DFT results

We ran HSE on AuCuAs$_{2}$O$_{2}$Se$_{2}$ (P$\bar{4}$m2) and found that its mean density of states in a window of roughly ±0.2 eV centred on E$_{F}$ is 0.074 states/eV per atom.
We ran LDA on Fe2P-type palladium silicide and found that its mean density of states in a window of roughly ±0.2 eV centred on E$_{F}$ is 0.211 states/eV per atom.